Computed values

Compound; Space group; System; Theory; Result
tetragonal Ni₅Pt₂Fe₂Mn; P4/mmm, no. 123; under uniaxial strain of -0.5% in the [100] direction; PBEsol+DMFT; "max. long-lived d moment (PM state) 3.294 μ_B; max. instantaneous d moment 3.505 μ_B"
rhombohedral MoTiN₂; R3̄m, no. 166; -; HSE06 hybrid DFT; calculated band gap 0.0 eV